DFT results

| Formula | Space group | Theory | V/N [Å³ per atom] |
|---|---|---|---|
| TaBr2F2 | Pc | r2SCAN+rVV10 | 24.6 |